## self-trapped-hole peroxide state (q = +2) in a-In-Ga-Zn-O with In:Ga:Zn = 1:3:6, on atoms within a few Å of an O site at the VBM, initial O–Zn bond lengths 1.96, 1.96, 2.02 and 2.04 Å
r²SCAN results
remark: a learned potential made the glass; not checked against measurements, and a related check on crystals missed; one site in one model; the holes would rather be in the valence band
transition level below conduction band (+2/0): 1.45 eV
transition level above valence band (+2/0): -0.10 eV

## diamond-cubic Ge, substitutional O, defect charge -1, 1 unpaired spin, O shifted off its lattice site, akin to an interstitial-vacancy complex, no phonon scattering by electrons or holes, 1E20 defects/cc
PBEsol (partly with r2SCAN force constants) + T-matrix and Boltzmann transport results
remark: the same calculation in r2SCAN missed its lab check on dopants that give free carriers; leaves out scattering by the defect's spin or reorientation; from a small supercell, whose images affect the defect strongly; the host's gap nearly or wholly closes in this functional; rough, as an atom is too loosely held to be harmonic; the force constants are rough; sensitive to a small gap between the defect's levels
mean phonon-defect scattering rate from the force-constant change alone (0.5 THz): 0.84 ns⁻¹
mean phonon-defect scattering rate from the force-constant change alone (1 THz): 31 ns⁻¹
mean phonon-defect scattering rate from the force-constant change alone (1.5 THz): 150 ns⁻¹
mean phonon-defect scattering rate from the force-constant change alone (2 THz): 100 ns⁻¹
mean phonon-defect scattering rate from the force-constant change alone (3 THz): 92 ns⁻¹
mean phonon-defect scattering rate from the force-constant change alone (4 THz): 60 ns⁻¹

## monoclinic ZrO₂, H–C complex (Hᵢ–C_O), minimum-energy configuration at every charge state
r²SCAN results
remark: not checked against measurements
relaxation volume (charge +3, Fermi level at the valence band top): 12.5 Å³
relaxation volume (charge +3, Fermi level at the conduction band bottom): 12.9 Å³
slope of the formation energy with tensile biaxial strain in the (001) plane (charge +3, Fermi level at the valence band top): 18 meV/%
slope of the formation energy with tensile strain under uniaxial stress along [100] (charge +3, Fermi level at the valence band top): -72 meV/%

## threefold-coordinated Si atom bonded to two N and one O, close to the Si₂N₂O/Si(001) interface, 3.5 Å into the amorphous Si2N2O from interface 1, total charge 0, reaction: Si• + HCl → Si-Cl + H
RPBE results
remark: one path at one site in one model; an end point may not be fully relaxed; not checked against measurements
reaction energy from separated reactants to separated products: 1.68 eV

## gaseous Zr(NEtMe)4, name: tetrakis(ethylmethylamido)zirconium (TEMAZ)
ωB97X-D3(BJ) results
shortest Zr-N distance (center to ligand): 2.052 Å
longest Zr-N distance (center to ligand): 2.061 Å
smallest N-Zr-N angle: 107 degrees
largest N-Zr-N angle: 115 degrees

## clean α-Al₂O₃(0001), surface O atom (bonded to 5 Al; 2.2 Å below the adsorbate-free surface's top heavy atom) beside reacted Ta(NMe2)5 (split into C8H24N4Ta (on Al and O) and C2H6N (on Al)), adsorbate coverage of 0.73 per nm²
HSE06 ΔSCF on r2SCAN+rVV10 geometries results
remark: its lab check passed, but had no case like this; other products may be lower
core-level O 1s binding energy (from the vacuum level of the adsorbate-free surface, calibrated to one measured line): 535.44 eV
core-level O 1s binding-energy shift (relative to the substrate's own line): 0.21 eV

## clean W(110) surface, Al atom (in C4H10AlO; bonded to O and C, and to 2 W of the surface) of reacted AlMe2(OiPr) (split into C4H10AlO (on W) and CH3 (on W)), adsorbate coverage of 0.88 per nm²
r2SCAN ΔSCF on r2SCAN+rVV10 geometries results
remark: not checked against measurements; other products may be lower
core-level Al 2p3/2 binding-energy shift (relative to Al bonded to O and 2 C in gaseous AlMe2(OiPr), after adding the adsorbate-free surface's work function): -1.94 eV
initial-state part of the Al 2p3/2 shift (relative to Al bonded to O and 2 C in gaseous AlMe2(OiPr), after adding the adsorbate-free surface's work function): 1.34 eV
final-state (screening) part of the Al 2p3/2 shift (relative to Al bonded to O and 2 C in gaseous AlMe2(OiPr), after adding the adsorbate-free surface's work function): -3.28 eV

## wurtzite-structure ZnO with 50% of its cation sites occupied by Mg, (0001) film, εxx = εyy = +1%, single SQS cell (Zn₂₄Mg₂₄O₄₈)
LDA results
remark: not checked against measurements
static permittivity perpendicular to c (at fixed strain): 7.03
static permittivity along c (at fixed strain): 8.34

## wurtzite GaN, Au-on-Ga substitution, net spin moment: 1 μB for charge -1, 0 μB for charge -2
DD-r2SCAN results
remark: from an extrapolated curve; such barriers missed their lab check, and real ones can be far lower
classical capture barrier from the configuration-coordinate curves (hole capture at charge -2): 2.31 eV

## Co_i in a-SiN:H ([H] = 20 at.%), charge state q = +2, electron chemical potential at midgap, average over the cells' most stable sites
DD-PBE0 on r2SCAN geometries results
remark: not checked against measurements; the glass is a bond-switching model; the glass settled further in some cells; the guest binds to a flaw of the glass in some cells; this method may prefer other sites
solution energy (against a free Co atom): -1.36 eV

## glassy HfSiO₄, reaction Hf-O + HCl → Hf-Cl + H-O of one molecule with one Hf-O bond, at one 2.16 Å bond picked as typical, with the attacked Hf bonded to 7 O, and the leaving O to 1 Si and 2 Hf at angles of 91° and 137° to the bond, in the product
r2SCAN+rVV10 results
remark: a learned potential made the glass; the attacked bond doesn't fully break
distance from the attacked Hf to the leaving O: 2.47 Å
distance from the attacked Hf to the molecule's Cl: 2.64 Å
distance from the molecule's Cl to the transferred H: 1.71 Å
distance from the leaving O to the transferred H: 1.06 Å

## the reaction SiBr* → Br* + Si* on Si-terminated tetragonal MoSi2(112)
harmonic transition-state theory on r2SCAN+rVV10//rev-vdW-DF2 results
remark: the same calculation in rev-vdW-DF2 missed its lab check on barriers; the surface itself rearranges
log10 of the forward rate constant in s⁻¹ (200 °C): 9.2
log10 of the forward rate constant in s⁻¹ (300 °C): 9.7
log10 of the forward rate constant in s⁻¹ (400 °C): 10.1

## Li₂AgSn (F4̄3m, no. 216)
PBEsol results
remark: not checked against measurements
product ρλ of resistivity and mean free path (constant mean free path): 11.9 ×10⁻¹⁶ Ω m²

## a-In–Ga–Zn–O with cation ratio In:Ga:Zn = 1:1:2, In atom (bonded to 4 O; 3.25 Å from the defect) at interstitial H (charge -1; as a hydroxyl; nearest metals Zn at 2.5 Å, In at 2.6 Å, Zn at 2.6 Å, Zn at 2.9 Å and Zn at 3.0 Å)
r²SCAN results
remark: such values missed their lab check, which had only other elements; a learned potential made the glass; it may ionize in a larger cell; metals trap two of the electrons, and in HSE06 such forms are almost never as stable as charge +1; includes a lasting rearrangement of the glass
quadrupole coupling C_Q of ¹¹⁵In: -236 MHz
field-gradient asymmetry η: 0.14

## Si(111), with one H on each top Si atom, band of the C-H stretch of CH2 bonded to C and N (the lower in wavenumber of 2 such; 3 modes per cell) at the reacting site after the step Si-H* + Hf(NEtMe)4 → Si-Hf(NEtMe)3* + HNEtMe, 1.2 nm² cell
rev-vdW-DF2 results
remark: the product may have lower forms
mean length of the stretching bonds: 1.111 Å

## pair of neutral Be and Pt atoms in vacuum, lowest-lying state found, unrestricted orbitals
scalar-relativistic r2SCAN results
net number of unpaired spins (0.15 Å apart): 2
net number of unpaired spins (0.2 Å apart): 2
net number of unpaired spins (0.25 Å apart): 2
net number of unpaired spins (0.3 Å apart): 0.00
net number of unpaired spins (0.35 Å apart): 0.00
net number of unpaired spins (0.4 Å apart): 0.00

## amorphous InGaZnO4 of low density (5.24 g/cm³), Zn atom (neighbours O at 1.90 and 2.03 Å; H at 1.57 and 1.91 Å; nearest metal Ga at 3.01 Å; 1.57 Å from the defect) at an O vacancy holding two H (charge 0; as two H on metals; the missing O was bonded to 1 In, 1 Ga and 1 Zn; nearest metals Ga at 1.7 Å, Zn at 1.8 Å, In at 2.7 Å, Zn at 2.8 Å and In at 3.5 Å)
r²SCAN results
remark: not checked against measurements; a learned potential made the glass; with the core hole its sign may differ
initial-state Zn 1s binding-energy shift (relative to its element's mean in the defect-free film): 0.65 eV
initial-state Zn 1s binding-energy shift (relative to the same atom without the defect): 0.89 eV

## Mo₂N (I4₁/amd, no. 141), Au diffusing by the vacancy mechanism, substitutional on the Mo site, paired with V_Mo
optB86b-vdW on r2SCAN geometries results
remark: the same calculation in r2SCAN missed its lab check; the host's order may not be its lowest; the perfect host can distort, which makes this less sure; may not be converged with the cell's size
activation energy of diffusion at a fixed vacancy concentration: 2.34 eV

## metathesis reaction TiBr₄ + BH₃ → TiHBr₃ + BH₂Br in the gas phase
ωB97X-D3(BJ) results
Ti-H distance (new bond in the first product): 1.65 Å
Ti-H Mayer bond order (new bond in the first product): 0.97
Hirshfeld charge on the Ti in the first product: 0.34 e
B-Br distance (new bond in the second product): 1.89 Å
B-Br Mayer bond order (new bond in the second product): 1.34
Hirshfeld charge on the B in the second product: 0.15 e

## wurtzite ZnO (P63mc), Sn on Zn's site next to a vacancy of Zn, charge +1, spin 1/2, about C1 symmetry, nucleus: Sn with 5 O at 1.92 to 2.28 Å, part of the defect, 4.41 Å from the atom with the most spin
HSE06 results
net spin on the atom (in its Voronoi cell): 0.000 electrons

## reaction of the HF₂⁻ anion with GeCl₃–OGeH₃ (model compound for GeO₂) that cleaves the Ge–O linkage in water, explicit solvation by 3 further H2O, 1 mol dm⁻³ etchant, by an associative mechanism
LC-ωPBE-D3(BJ)/SMD//B3LYP-D4 results
remark: this method missed its lab check; rough, as its top isn't a saddle
Gibbs energy barrier at 25 °C (largest rise from the reactants or any minimum reached first): 40.5 kJ/mol
log10 of the Eyring rate per bond in s⁻¹ (25 °C, 1 mol/L of etchant): 5.7

## β-Ga2O3 (C2/m), P on O's site, charge 0, spin 1/2, on the O site with 3 Ga at a mean 1.91 Å, about Cs symmetry, nucleus: O with 4 Ga at 1.85 to 2.18 Å, 2.89 Å from the atom with the most spin
HSE06 results
remark: this charge is never the stable one
principal ¹⁷O hyperfine value (smallest in size): -11.5 MHz
principal ¹⁷O hyperfine value (middle in size): -11.9 MHz
principal ¹⁷O hyperfine value (largest in size): -22.9 MHz
core-polarization part of the isotropic ¹⁷O hyperfine coupling: 2.65 MHz

## wurtzite-structure GaN with 16.7% of its cation sites occupied by La, (0001) film, +2% epitaxial strain, one Ga₄₀La₈N₄₈ SQS supercell, single-domain state
LDA results
remark: not checked against measurements
elastic constant C11: 242 GPa
elastic constant C12: 107 GPa
elastic constant C13: 98 GPa
elastic constant C33: 269 GPa
elastic constant C44: 70 GPa

## GaAs (F-43m) with a substitutional silicon concentration of 1.4×10²¹ cm⁻³ (6.25% of the gallium sublattice), regularly spaced neutral dopants, constrained to the pristine r2SCAN cell, no SO coupling
TASK on r2SCAN geometries results
remark: the same calculation in HSE06 missed its lab check; the sampled k-points may miss some valleys
rise of the absorption edge (undoped host with as many electrons in jellium): 0.876 eV
optical effective mass (undoped host with as many electrons in jellium): 0.237 m_e
unscreened plasma energy (undoped host with as many electrons in jellium): 2.83 eV